Calculated properties

Formula, Symmetry, Theory, Volume [Å^3/atom]
Al5N2P3, R3m, optB88-vdW, 16.4
CaPb2Br2Cl4, Cm, vdW-DF-C09, 29.0
In3Ga3Sb5P, Cm, r²SCAN, 30.3
Rh2NiZn4, I4/mmm, HISS, 14.2